Simulation summary

## Ba4PbAt4, (001) film, about 11 Å thick (on the ordered crystal's own axes)
HSE12 results
calculated bandgap energy: 0.9 eV

## Hf$_5$W (Cmmm, #65)
DFT (PBEsol) results
calculated bandgap energy: 0.0 eV

## Cs2CaClI3 (Immm)
SG4 results
calculated bandgap energy: 4.1 eV

## Cr$_3$N$_2$ (R-3c, #167), (0001) face, 7.1 Å film
hybrid DFT (HSE06) results
calculated bandgap energy: 0.0 eV

## Pt$_4$NiCu$_5$ (C2/m, #12), (100) face, 13.0 Å film
hybrid DFT (HSE06) results
calculated bandgap energy: 0.0 eV

## Sr$_4$RhAg$_2$ (C2/m, #12), (110) face, 4.4 Å film
HSE12 results
calculated bandgap energy: 0.0 eV

## Zr$_2$VN$_3$ (Immm, #71), (010) face, 6.7 Å film
DFT (LDA) results
calculated bandgap energy: 0.0 eV

## Ga$_3$Al$_2$As$_2$Sb$_3$ (I-4m2, #119), (100) face, 4.2 Å film
hybrid DFT (HSE06) results
remark: doubtful: the cells may differ in a second way, such as a distortion that only some of them made, so their differences needn't come from the stated change
calculated bandgap energy: 1.6 eV

## Hf$_4$CuZn (P4/mmm, #123), (110) face, 4.5 Å film
DFT (PBEsol) results
calculated bandgap energy: 0.0 eV

## SrAg$_4$ (I4/mmm, #139), (100) face, 6.4 Å film
HISS+SOC results
calculated bandgap energy: 0.0 eV

## Ga3TeSeS (No. 8), two-dimensional (2D) nanosheet, 1 ML
HSE06+D3 results
calculated bandgap energy: 2.3 eV

## AlBAs2 (P-4m2), (100) surface, 16.4 Å film
hybrid DFT (HSE06) results
calculated bandgap energy: 0.7 eV

## Ta4Te5S3 (Pm)
r2SCAN+D3(BJ) results
calculated bandgap energy: 0.0 eV

## SnSi3CGe3 (Amm2), (010) surface, 16.5 Å film
hybrid DFT (HSE06) results
calculated bandgap energy: 0.0 eV

## plutonium ditelluride (P4/nmm, #129), (001) face, 8.7 Å film
hybrid DFT (HSE06) results
calculated bandgap energy: 0.0 eV

## YCuP, thin film exposing the (11-20) face, about 8 Å thick (on the ordered crystal's own axes), with Ag for the outermost Cu
hybrid DFT (HSE06) results
calculated bandgap energy: 0.0 eV